Simulation summary

Crystal	Symmetry	Functional	Mean Bader charge (K) [e]	Mean Bader charge (Zr) [e]	Mean Bader charge (Se) [e]	Mean Bader charge (F) [e]
KZrSe2F	P21/m	r²SCAN+rVV10	0.85	2.23	-1.15	-0.78